Compound	Symmetry	Theory	Formation energy per atom [eV per atom]
Rh₂NbGa	Fm-3m, no. 225	r²SCAN	-0.6